## B at the Σ19 symmetric tilt GB with boundary plane (116) and tilt axis [11̄0] in bcc W, areal solute density 1.62 atoms/nm²
GGA-PBEsol results
remark: the same calculation in r2SCAN missed its lab check
segregation energy from its most stable site in bulk W (negative if bound) (most stable site): -4.00 eV